First-principles data

With r2SCAN+U+rVV10, we obtain for cesium chromium trichloride (C2/c) (at 300 K) a median speed (heat carriers along the best direction) of 1.6 km/s and a median lifetime (heat carriers along the best direction) of 2.2 ps.
With r2SCAN+SOC, we obtain for the barium magnesium silicide BaMgSi (P4/nmm) (remark: The undoped crystal's own electrons and holes change the coefficient by 10 μV/K or more up to 10²⁰ per cm³ at 300 K, up to 10²⁰ at 600 K and up to 10²¹ at 900 K, and the second set's often at heavier doping and lower temperature too. Those values hang on the overlap, and on giving electrons and holes the same relaxation time. r2SCAN can close a real gap. HSE06 gives these bands no gap) a undoped Seebeck coefficient (300 K) of 11 μV/K, a undoped Seebeck coefficient (600 K) of 19 μV/K and a undoped Seebeck coefficient (900 K) of 22 μV/K.
Calculations on alpha-BaZr(PO4)2 (C2/m) with r2SCAN yield a static dielectric constant of 13.6.
With r2SCAN+SOC, we obtain for Ag1 As2 In3 S2 (P-4m2) (remark: The undoped crystal's own electrons and holes change the coefficient by 10 μV/K or more up to 10¹⁸ per cm³ at 300 K, up to 10¹⁹ at 600 K and up to 10²⁰ at 900 K, and the second set's often at heavier doping and lower temperature too. Those values, of which some even have their sign reversed, hang on the gap, and on giving electrons and holes the same relaxation time. r2SCAN usually makes a gap too narrow. HSE06 gives these bands a gap of 0.66 eV) a undoped carriers of each sign (300 K) of 4.9e+16 per cm³, a undoped carriers of each sign (600 K) of 1.2e+18 per cm³ and a undoped carriers of each sign (900 K) of 5e+18 per cm³.